First-principles data

corundum (Al2O3), (Hf(Al) + Mg(Al)) complex, charge +1, spin 1/2, about C1 symmetry, nucleus: Al with 6 O at 1.81 to 2.00 Å, 1.84 Å from the atom with the most spin by DD-PBE0 on HSE06 geometries (remark: the isotropic part lacks core polarization) -> a_iso(²⁷Al) -30.3 MHz, ²⁷Al dipolar hyperfine coupling b (A∥ = a_iso + 2b) 1.01 MHz
wurtzite AlN, (Mg(Al) + Ti(Al)) complex, charge -1, spin 1/2, about Cs symmetry, nucleus: Al with 4 N at 1.85 to 1.90 Å, 3.18 Å from the atom with the most spin, mean of 2 alike by r²SCAN on HSE06 geometries (remark: the isotropic part lacks core polarization) -> a_iso(²⁷Al) 13.4 MHz, ²⁷Al dipolar hyperfine coupling b (A∥ = a_iso + 2b) 1.01 MHz